Simulation summary

With r2SCAN+D3(BJ), we obtain for trigonal Nb2ZrSeTe5 (space group P3m1, no. 156) (biaxially strained by +1.2% in the (0001) plane) a lattice constant a of 3.777 Å, a cell length c of 19.98 Å, a density of 6.688 g/cm^3, an avg. NN distance rNN of 2.796 Å, a minimum distance from Nb to its nearest neighbors of 2.639 Å and a distance from Nb to its farthest first-shell neighbor of 2.830 Å.